Calculated properties

[GW (G0W0@PBE)] PbMgSeTe (P3m1, trigonal): calculated E_g^dir = 2.486 eV
[GW (G0W0@PBE)] rock-salt rubidium chloride (Fm-3m, cubic), -3% biaxial strain in the (001) plane: calculated E_g^dir = 7.863 eV; vs observed: unstrained RbCl (rocksalt, Fm-3m): band gap 8.2 eV (80 K, direct, Γ15(3/2)-Γ1 interband threshold, optical absorption)
[HSE06@PBE] ZrSi5N8 (I-4, tetragonal), +0.75% biaxial strain in the (001) plane: calculated E_g^dir = 4.870 eV
[B3PW91] Ag2S (silver sulfide) (Fm-3m, cubic) (remark: doubtful: the run may have ended in a false, metastable or unconverged electronic or spin state): calculated E_g^dir = 0.549 eV; vs observed: Ag2S (α, acanthite, P21/c): band gap 0.9 eV (300 K, direct)
[GW (G0W0@PBE)] Ba2ScNbO6 (P4/mmm, tetragonal): calculated E_g^dir = 2.149 eV
[hybrid DFT (HSE06)] In2GaAlSe6, sheet: calculated E_g^dir = 1.987 eV
[HSE06@PBE] ordered In0.5Al0.5N (Pmc21, orthorhombic): calculated E_g^dir = 2.336 eV; vs observed: In0.5Al0.5N (alloy, wurtzite, P63mc): optical gap 2.56 eV (film, sputtered on sapphire, degenerate n-type 10^20-10^21 cm-3, Burstein-Moss shifted)
[GW (G0W0@PBE)] NaN3 (sodium azide) (C2/m, monoclinic): calculated E_g^dir = 7.784 eV
[hybrid DFT (HSE06)] AsSb3Se3Te3 (Cm) (remark: doubtful: the step to a band edge, which was taken from another method's bands, may not hold here): calculated E_g^dir = 0.455 eV
[HSE06@PBE] BaCaOSe (P4/mmm, tetragonal), at 4.5 GPa: calculated E_g^dir = 3.096 eV
[HSE06@PBE] BCT-zinc oxide: calculated E_g^dir = 2.585 eV; vs observed: ZnO (P63mc): band gap 3.2 eV (300 K)
[DFT (r2SCAN)] Ge2Sc2Te5 (Cm, monoclinic): calculated E_g^dir = 1.303 eV